Calculated properties

## Ba2Cu2Se3 in Pbam, orthorhombic
HSE06 results
E_form: -1.42 eV per atom

## V3CS2 in R-3m, double counting: fixed, bands: pbesol, kelvin: 600
PBEsol+DMFT at 600 K with a fixed double counting, paramagnetic results
DMFT gap in the paramagnetic phase: 0.0 eV
DMFT quasiparticle mass enhancement m*/m_b: 2.85
γ_DMFT per f.u.: 31.3 mJ/(mol K²)
largest PM-state long-lived site magnetic moment along one axis calculated with DMFT: 1.77 μB
maximum DMFT instantaneous local moment √⟨m_z²⟩: 2.42 μB

## FI3N2O2Y2Zr2 in C2/m, monoclinic
r²SCAN+rVV10 results
rigidity modulus: 26 GPa
E: 65 GPa

## Co7Ge in Cmce
r2SCAN results
V/N: 11.2 A^3/atom

## C4SbZr5 in Pmma, orthorhombic, spin-unpolarized
r2SCAN results
density ρ: 5.92 g/cm³
atomisation energy per atom: 6.97 eV per atom
N(E_F): 0.333 per eV per atom

## Cu3LiMn5O12 in I212121, orthorhombic
r²SCAN+U results
B_0: 158 GPa

## ZrTa2O7 in P21/c
r²SCAN+rVV10 results
E_form: -3.32 eV per atom

## Cu2SiO4 in I41/amd
r²SCAN+U results
E_form: -1.70 eV per atom